- strontium calcium magnesium sulfide SrCaMgS3 (#15): PET-OMat-S (machine-learned potential) (remark: without LO-TO splitting) top optical phonon 288 cm-1
- C15 V2Ta: GGA-PBEsol energy of formation -0.11 eV/atom
- SnSrN2O8 (#12): r²SCAN volume 11.7 Å³/atom
- ordered Ga1.5In0.5S3 (#146): r²SCAN energy of formation -0.67 eV/atom
- sodium silver sulfide NaAgS (#67): r²SCAN computed band gap 2.42 eV
- ordered Mo0.5W0.5S3 (#12): revTPSS density of states within about 0.4 eV of the Fermi level 0.588 states/eV per atom
- Pd2CaPGe (#107): GGA-PBEsol lowest optical phonon at the zone centre (negative if imaginary) 87.13 cm⁻¹, resistivity from phonons at 300 K (in the basal plane) 42.23 μΩ cm, resistivity from phonons at 300 K (along c) 18.83 μΩ cm, electron-phonon coupling constant λ 0.545, electrons' mean free path at 300 K 4.886 nm
- tantalum vanadium carbide TaV2C2 (#71): GGA-PBEsol lowest optical phonon at the zone centre (negative if imaginary) 152.4 cm⁻¹